Computed values

Task: estimate the mBEEF result for the (001) surface plane of cubic CrAsSe in P2_13, cubic (12.1 Å film).
Answer: conduction band minimum below the vacuum level 4.8 eV